DFT results

[optB88-vdW] Y4Ru2Ag (R-3m), (10-11) surface, 8.2 Å film: density of states within about 0.2 eV of the Fermi level = 0.795 states/eV per atom
[GGA-PBEsol] TiMo2Al2, thin (100)-oriented layer, about 10 Å thick (on the ordered crystal's own axes): calculated band gap = 0.00 eV